Computed values

free-standing (112) slab of tetragonal (P42/nmc) Hf₀.₅Zr₀.₅O₂ with 8 cation layers, indexed using lattice parameters 3.6, 3.6 and 5.2 Å, alternating planes of hafnium and zirconium, uptake of 3 HCl per 37 Å² cell on each face; PBEsol on r2SCAN+rVV10 geometries (remark: not checked against measurements; it may have no barrier to the lower form; sensitive to the arrangement of H; only metastable); magnitude of the difference between its faces' vacuum levels: 0.15 eV
a free-standing (001) film of 10 cation layers cut from rutile (P42/mnm) SnO2, with 1 HF taken up on each face per 23 Å² cell; PBEsol on r2SCAN+rVV10 geometries (remark: not checked against measurements; sensitive to the arrangement of H); magnitude of the difference between its faces' vacuum levels: 0.06 eV